At the DFT-r2SCAN level, ordered Hg₀.₂₅Zn₀.₇₅S₀.₅Se₀.₅ (Pm, No. 6) shows a conduction-band effective mass of 0.13 m_e.
According to DFT-r2SCAN, ZnSnTeO₆ (P312, No. 149) (in the unit cell of CdSnTeO₆) has a lowest zone-centre optic mode frequency (negative when imaginary) of -37.26 cm^-1, a mean electronic dielectric constant ε_∞ of 4.035 and a n_avg (long-wavelength limit, mean over directions) of 2.009.
At the DFT (LDA) level, LiAu₂SbS₄ (I4̄, No. 82) shows a lowest zone-centre optic mode frequency (negative when imaginary) of -36.40 cm^-1.
At the DFT (LDA) level, Al2B2P3Sb (R3m) shows a calculated direct band gap of 0.765 eV.